Computed values

Compound & Theory & Remark & Reaction energy at infinite separation of the adsorbed species [eV] \\
\hline
reaction WH2Cp2* + O* → WH2(Cp)* + cyclo[CH(O)CHCHCHCH]* on W(110) & optB88-vdW//rev-vdW-DF2 & this method puts whole depositions too far uphill; an adsorbate's ring lies on the surface, and has nearly left its metal & 1.19 \\